Simulation summary

PBE gives the (0001) YHf2W6 surface (space group P-3m1) an electron work function of 2.60 eV.